## LaRhPdIn [P-3m1]
r2SCAN results
mean Bader charge on lanthanum atoms: 1.50 e
mean Bader charge on rhodium atoms: -0.94 e
mean Bader charge on palladium atoms: -0.82 e
mean Bader charge on indium atoms: 0.27 e

## rhombohedral BaPt₂Al [R3̄m, #166]
r2SCAN results
hyperbolic window width: 0.00 eV
mean ε2 over 800–2500 nm (interband only, no Drude term): 27

## cubic Yb₂ZnSe₄ [Fd3̄m, #227]
r2SCAN+rVV10 results
Fermi-level density of states g(EF) in the presence of SOC: 0.55 per eV per atom

## tetragonal FeRh₃Al₂ [P4/mmm, #123]
r2SCAN results
magnetic moment on the iron atom: 3.42 μ_B

## hexagonal CaCuSi [P6₃/mmc, #194]
r2SCAN results
imaginary dielectric function ε2 (interband only) at 0.5 eV: 6.0
imaginary dielectric function ε2 (interband only) at 0.75 eV: 5.5
imaginary dielectric function ε2 (interband only) at 1 eV: 21
imaginary dielectric function ε2 (interband only) at 1.25 eV: 24
imaginary dielectric function ε2 (interband only) at 1.5 eV: 20
imaginary dielectric function ε2 (interband only) at 2 eV: 12

## C30H38N6O4 [P-1]
r2SCAN+rVV10 results
electron effective mass for density of states calculations: 11 m₀
300 K effective density of conduction-band states NC: 9.5e+20 per cm³
energy separation to the next conduction band: 0.00 eV
hole mass: 22 m₀
hole density-of-states effective mass: 8.8 m₀
VB effective density of states at room temperature: 6.5e+20 per cm³

## monoclinic Ag₃AuCl₈ [C2/m, #12]
r2SCAN+rVV10 results
Fermi-level density of states g(EF) in the presence of SOC: 0.38 per eV per atom

## tetragonal K₄CaUSi₄O₁₄ [P4̄n2, #118]
r2SCAN shifted to the HSE06 gap results
refractive index for 589 nm light polarised normal to the c axis: 1.64
refractive index along the c axis at 589 nm: 1.66